Computed values

ordered In₀.₅Ga₀.₅AlO₃ [Cm, No. 8]
functional: AM05
remark: doubtful: the cell and its end members may not have kept one structure
energy of mixing from GaAlO3 and InAlO3 in the C2/m structure: 47.30 meV/atom